With r²SCAN+U, we obtain for the (001) triclinic CaFe₆O₁₀ surface (#2) (remark: may be polar) a surface energy of 1.3 J m⁻².

With r2SCAN meta-GGA, we obtain for the (202̄1) hexagonal Zr₃Mn₃GaSn₄ surface (#194) a surface energy of 1.4 J m⁻².

With r²SCAN+rVV10, we obtain for the (111) surface of KSbTe2 (C2/c) a surface energy of 0.2 J m⁻².

Calculations on the (10-13) surface of TaBeB (P63/mmc) with r2SCAN meta-GGA yield a surface energy of 3.7 J m⁻².

Calculations on the (022̄1) surface of rhombohedral (CO₂)₃(Cl₂) (#167) with r2SCAN meta-GGA yield a surface energy of 0.0 J m⁻².

Calculations on the (010) orthorhombic Cu₃PSe₂S₂ surface (#31) with r²SCAN+rVV10 yield a surface energy of 0.5 J m⁻².

Calculations on the (110) surface of Co6PdPt (Fm-3m) with r2SCAN meta-GGA yield a surface energy of 2.3 J m⁻².

Calculations on the (100) B1 CrN surface with r2SCAN meta-GGA yield a surface energy of 1.8 J m⁻².

With r2SCAN meta-GGA, we obtain for the (11-22) surface of BaBi2O6 (P-31m) a surface energy of 0.8 J m⁻².

With DFT (PBEsol), we obtain for the (041) surface of La2Fe3CoGe4 (C222) (no spin) a surface energy of 1.6 J m⁻².

Calculations on the (100) cubic Ba₂CaIrO₆ surface (#225) with r2SCAN meta-GGA (remark: may be polar) yield a surface energy of 1.1 J m⁻².

With r2SCAN meta-GGA, we obtain for the (110) surface of DyPtAu (I4mm) a surface energy of 1.0 J m⁻².

With r2SCAN meta-GGA, we obtain for the (10-10) surface of Fe7CoRh6 (R-3) a surface energy of 2.3 J m⁻².

Calculations on the (213̄0) AlN surface with r2SCAN meta-GGA yield a surface energy of 2.5 J m⁻².

Calculations on the (331) half-Heusler LiMnAs surface with r2SCAN meta-GGA yield a surface energy of 0.8 J m⁻².

Calculations on the (121) tetragonal Zr₂TaNb₂Mn₆Fe₂Al₂ surface (#82) with r2SCAN meta-GGA yield a surface energy of 2.3 J m⁻².